Computed values

Crystal & Space group & System & Method & Remark & Smallest-magnitude principal value of the ¹⁷⁷Hf hyperfine tensor [MHz] & ¹⁷⁷Hf HFC principal value A$_{ii}$ (second largest in magnitude) [MHz] & ¹⁷⁷Hf A-tensor eigenvalue of largest magnitude [MHz] \\
\hline
monoclinic HfO2 & P21/c & S on O's site next to a vacancy of O, charge +1, spin 1/2, on the O site with 3 Hf at a mean 2.08 Å and the O site with 3 Hf at a mean 2.08 Å, about C1 symmetry, nucleus: Hf with 6 O at 2.04 to 2.22 Å, with the most spin & hybrid DFT (HSE06) & hardly checked against measurements for such a metal; the orbital term is left out, and may be large; the isotropic part lacks core polarization & 74.9 & 79.9 & 110 \\